the gas-phase silylation Ta((CH3)3CN)(N(CH3)2)3 + SiHCl3 → Ta((CH3)3CN)(N(CH3)2)2(SiCl3) + HN(CH3)2 by ωB97X-D3(BJ) -> r_Ta–Si (new bond in product 1) 2.58 Å, Mayer bond order of the new Ta-Si bond in the first product 0.85, Hirshfeld partial charge on the Ta atom of the first product 0.55 e, length of the newly formed H–N bond in the second product 1.01 Å, H-N Mayer BO (bond formed, product 2) 0.98